{"formula": "MgPb3SnS5", "sg": "R3m", "xc": "GGA-PBEsol", "shear modulus (Hill average) [GPa]": 31.82, "Young's modulus (Hill average) [GPa]": 81.68, "elastic constant C11 [GPa]": 97.57, "elastic constant C12 [GPa]": 39.02, "elastic constant C13 [GPa]": 49.09, "elastic constant C33 [GPa]": 96.87}
{"formula": "Na2Rb2SSe", "sg": "P4mm", "xc": "r2SCAN+rVV10", "formation energy [eV per atom]": -1.02}
{"formula": "KCaSb", "sg": "P4/nmm", "xc": "PET-MAD-S 1.6 (machine-learned potential)", "elastic constant C44 [GPa]": 7.69, "Poisson's ratio (Hill average)": 0.264, "longitudinal speed of sound in a polycrystal [km/s]": 3.456, "transverse speed of sound in a polycrystal [km/s]": 1.958, "elastic Debye temperature [K]": 191.4}
{"formula": "CdAlSbSe", "sg": "R3m", "xc": "PBEsol+D3(BJ)", "volume [Å³ per atom]": 27.5}